| formula | case | theory | remark | ZPE contribution to the diffusion activation energy [eV] |
|---|---|---|---|---|
| added bromine atom in amorphous TaN | average over structural realizations | r2SCAN meta-GGA | not checked against measurements; a saddle's energy may be too low, if the glass itself settled; a site's energy may be too low, if the glass itself settled; a most stable site has a host atom moved to another place, and a lower one may have been missed; a cell of the glass isn't fully settled; the settled glass's own saddles weren't calculated, which makes the barrier unsure; a learned potential made the glass | 0.00 |
| an extra F atom in amorphous Ta36Si14N50 | mean over cells | r2SCAN meta-GGA | not checked against measurements; a cell of the glass isn't fully settled; the settled glass's own saddles weren't calculated, which makes the barrier unsure; a most stable site has a host atom moved to another place, and a lower one may have been missed; a learned potential made the glass | 0.00 |
| added carbon atom in amorphous W2C | average over structural realizations | r2SCAN meta-GGA | not checked against measurements; an unconverged hop may be higher; exchange with the host's own atoms wasn't searched, and may be easier; a learned potential made the glass | -0.03 |